At the vdW-DF level, the BiO6ScSr2 (11-20) surface [R-3, no. 148] (5.8 Å film) shows a computed minimum direct band gap of 1.700 eV. According to r2SCAN+SOC, the GeS5Sc6 (010) surface [C2/m, no. 12] (16.5 Å film) has a density of states within about 0.2 eV of the Fermi energy of 0.496 states/eV per atom. According to HISS, Sb substituting for Te in CuGa2Te4 [P-42m] (1 in 16) has a density of states within about 0.4 eV of the Fermi energy of 0.301 states/eV per atom. According to DFT (PBEsol), Si replacing Sb in CsSbSn [P63mc, no. 186] (1 in 8) (remark: doubtful) has a net magnetic moment of the simulation cell (spin only) of 0.223 Bohr magnetons and a largest on-site spin moment of 0.029 Bohr magnetons. According to PBEsol+D3, a sheet of Ga4Se3S [Cm] (2 layers) (remark: doubtful) has an electron affinity of 4.03 eV. At the TASK level, the Cl6IrMgRb (11-20) surface [P312, no. 149] (12.5 Å film) shows an ionisation energy of 6.46 eV. According to HSEsol+SOC, the CaO8Ti2W (010) surface [C2/m, no. 12] (9.6 Å film) has an electron affinity of 4.84 eV. At the SevenNet-l3i5 (machine-learned potential) level, GeSiC [Cm] (remark: doubtful: it relaxed to a cell whose proportions differ from the given one's by over 8%) shows an atomic volume of 14.6 Å^3/atom.